## tetragonal Au1 Pt1 Sr2 [P4/mmm, no. 123]
GGA-PBEsol results
bulk resistivity at room temperature: 13.2 μΩ cm

## tetragonal Ag2 B1 O4 Sc1 [I-4, no. 82]
LDA results
conduction-band effective mass: 0.50 mₑ